{"compound": "alpha-quartz SiO2", "system": "As–H defect pair (As_Si–H_i), charge -1, spin 1/2, about C1 symmetry, nucleus: O with 1 H at 0.97 Å and 1 Si at 1.60 Å, 3.01 Å from the atom with the most spin", "method": "HSE", "remark": "this charge is never the stable one", "¹⁷O A_iso [MHz]": -5.42, "axial component of the ¹⁷O hyperfine tensor, (A∥ − A_iso)/2 [MHz]": -2.06, "nuclear quadrupole coupling constant of ¹⁷O [MHz]": -7.29, "quadrupole asymmetry parameter": 0.45, "Voronoi spin population of the atom [electrons]": 0.017, "Ns↑ − Ns↓ in the atom's PAW sphere [electrons]": 0.001}